Computed values

formula; symmetry; case; theory; remark; result
Pb3MgS2Se2; R-3m, rhombohedral; -; MS1; -; hole mass (harmonic mean over directions) 0.204 m_e
CuSbSTe; C2/m, monoclinic; -; rev-vdW-DF2; doubtful: the gap is so narrow that the bands may be inverted; hole mass (harmonic mean over directions) 0.133 m_e
RhKTe2; P-3m1, trigonal; -; r2SCAN+D3(BJ); -; hole mass (harmonic mean over directions) 0.649 m_e
Tl2CaI4; C2/m, monoclinic; -; DFT (PBEsol); -; hole mass (harmonic mean over directions) 0.491 m_e
ordered Rb3Ta0.5Nb0.5Se3Te; Cm, monoclinic; -; DFT-LDA; -; hole mass (harmonic mean over directions) 1.216 m_e
K2TeI2Br2; Fmmm; -; AM05; -; "hole mass (harmonic mean over directions) 2.232 m_e; energy of mixing from K2TeI4 and K2TeBr4 in the I4/mmm structure -0.386 meV/atom"
CuSr2AsO; P21/m, monoclinic; -; SOGGA11; -; hole mass (harmonic mean over directions) 0.283 m_e
K2AuCoO4; Amm2; -; DFT (r2SCAN); doubtful; hole mass (harmonic mean over directions) 3.786 m_e
ordered W0.5Mo0.5Te2; Cmm2, orthorhombic; 2D slab, 2 monolayers; MS1; -; hole mass (harmonic mean over directions) 0.474 m_e
PtSn2S6; C2/m, monoclinic; 2D slab, 1 layer thick; GAM; -; hole mass (harmonic mean over directions) 0.580 m_e
Na5PO4Te; P4/nmm, tetragonal; -; HISS; doubtful; hole mass (harmonic mean over directions) 1.537 m_e
ReMoS4; Pm, monoclinic; 2D slab, 1 layer thick; rev-vdW-DF2; -; hole mass (harmonic mean over directions) 1.000 m_e
GaHgTeI; P3m1, trigonal; 2D slab, 3 monolayers; r2SCAN+D3(BJ); -; hole mass (harmonic mean over directions) 3.349 m_e
Sr6SiGeN6; R3; -; DFT (PBEsol); doubtful: the gap is so narrow that the bands may be inverted; hole mass (harmonic mean over directions) 0.824 m_e
ordered Zn0.25Cd0.25Hg0.5S0.75Se0.25; Pm, monoclinic; -; hybrid DFT (HSE06); doubtful; hole mass (harmonic mean over directions) 0.274 m_e
PbGe2Br6; C2/m, monoclinic; 2D slab, 2 monolayers; r2SCAN+rVV10; -; hole mass (harmonic mean over directions) 1.676 m_e
MgZn3Cd2S2Se4; Cm; -; DFT (r2SCAN); -; "hole mass (harmonic mean over directions) 0.409 m_e; energy of mixing from MgZn5S2Se4 and MgCd5S2Se4 in the Cm structure 10.76 meV/atom"
HgMg2Se3; Cc, monoclinic; -; DFT (PBEsol); doubtful; hole mass (harmonic mean over directions) 0.400 m_e
ordered Al2Se1.5S1.5; Cm, monoclinic; -; LMBJ; -; hole mass (harmonic mean over directions) 0.965 m_e
ordered Mg0.25Cd0.75Se; P-43m, cubic; -; DFT (r2SCAN); -; "hole mass (harmonic mean over directions) 0.331 m_e; shear modulus (Hill average) 15.81 GPa; Young's modulus (Hill average) 43.03 GPa; elastic constant C11 63.29 GPa; elastic constant C12 45.62 GPa; elastic constant C44 23.33 GPa"
BaCaCdSb2; Cmc21; -; DFT (r2SCAN); -; hole mass (harmonic mean over directions) 0.246 m_e
W3SeS4Te; Cm, monoclinic; -; GFN1-xTB (tight binding); doubtful: it relaxed to a cell whose proportions differ from the given one's by over 8%; "hole mass (harmonic mean over directions) 0.904 m_e; energy of mixing from W3Se5Te and W3S5Te in the Cm structure -14.69 meV/atom"
SrZnO2 (strontium zincate); R-3m, rhombohedral; -; EV93; -; hole mass (harmonic mean over directions) 1.478 m_e
fluorite-type magnesium difluoride; -; -; DFT-LDA; -; hole mass (harmonic mean over directions) 1.955 m_e